DFT results

## Ge2Na2Se5 (P2_1/c, No. 14)
DFT-HSE06 results
mean first-shell distance at the Na site: 3.227 Å

## Ru4Si6Y (I-42m, No. 121), uniaxial strain ε = -1.5% along [110]
DFT-r2SCAN results
mean transverse normal strain: 0.444 %

## C2H4N2O2 (P2_1/c, No. 14)
HSE06+D3 results
CBM effective mass: 1.26 m_e

## C2H4Sb4 (Cc, No. 9), at 3 GPa
HLE17 results
computed band gap: 0.28 eV

## ZnNiO2 (Pmmm)
CAM-B3LYP results
computed band gap: 6.42 eV

## B2Ga2InP5 (R3m, No. 160)
DFT-PBEsol results
cell volume per atom: 17.4 Å³/atom

## Bi2O6U (P-3m1, No. 164), +1.5% isotropic strain within the (0001) plane
DFT-r2SCAN results
minimum optical phonon frequency ω_min at the Γ point (imaginary modes negative): 61.39 cm⁻¹
ε∞ (isotropic average): 7.023
long-wavelength index of refraction (isotropic average): 2.650
birefringence n∥ − n⊥ relative to the optic axis: -0.061

## Au2CoIrSc4 (R-3m, No. 166)
DFT-PBEsol results
ΔEf: -0.69 eV per atom

## CuMoO4-III, +2% biaxial strain in (001), no Poisson relaxation
DFT-r2SCAN results
maximum site-projected spin moment: 0.669 μ_B
E_strained − E_unstrained: 7.622 meV/atom
mean in-plane stress (negative in compression): 5.639 GPa

## Cu2FeRh (P4/mmm, No. 123)
PET-OMat-S (machine-learned potential) results
polycrystalline shear modulus in the Voigt-Reuss-Hill approximation: 59.78 GPa
Young's modulus (Voigt–Reuss–Hill average): 158.8 GPa
elastic constant C11: 193.9 GPa
elastic constant C12: 144.3 GPa
elastic constant C13: 126.7 GPa
elastic constant C33: 200.8 GPa

## CoFeMn (Pnma, No. 62)
PET-OMat-S (machine-learned potential) results
ΔEf: 0.01 eV per atom

## HfLaNbO6 (P312, No. 149)
MACE-MPA-0 (machine-learned potential) results
elastic constant C44: 48.13 GPa
Poisson's ratio (Voigt–Reuss–Hill average): 0.321
longitudinal sound speed in the polycrystalline material: 5.607 km s⁻¹
isotropic aggregate VS: 2.881 km s⁻¹
Debye characteristic temperature from elastic data: 392.7 K

## Hf3TiS8, sheet, -1.5% biaxial strain in its plane
DFT-HSE06 results
computed band gap: 1.42 eV

## AsGa2Sb (Ima2, No. 46)
DFT (LDA) results
remark: doubtful: it includes the strain energy of another functional's geometry
total energy with respect to the Cmmm-ordered phase: 14.25 meV/atom

## tetragonal CHN, at 1 GPa
r2SCAN+rVV10 results
cell volume per atom: 11.2 Å³/atom

## Ag2MoNi4Ti (P-4m2, No. 115)
DFT-r2SCAN results
density of states within about 0.2 eV of the Fermi energy: 0.692 states/eV per atom
spin polarization near the Fermi level: 79.05 %
maximum site-projected spin moment: 2.011 μ_B